* H-terminated Si(100)-(2×1) (one H per dimer atom) after addition of 0.8 HF per nm², recoil ejection of H from the surface, single recoil event of 3.705 eV, H knocked outward at 0° to the surface normal, starting 0.01 Å below the highest atom, 1 H-Si bond to the substrate, 1.18 nm² supercell at 0 K: r2SCAN molecular dynamics surface-normal KE of H (t = 2.13 fs) 2.61 eV, surface-normal KE of H (t = 4.93 fs) 1.19 eV, surface-normal KE of H (t = 9.13 fs) 0.52 eV, surface-normal KE of H (t = 15.16 fs) 0.25 eV
* B₂H₆ on GaN(0001) with 75% of top Ga sites capped by OH and 25% by H₂O, intact molecule, surface coverage 0.95 nm^-2: r2SCAN+rVV10 (remark: the slab has an unscreened polarization field; the surface is metastable, as it has a lower form; at best metastable, as a reacted form is lower in r2SCAN+rVV10) shortest non-bonded adsorbate B to surface O distance 2.94 Å, largest change in B-H bond length on adsorption 0.007 Å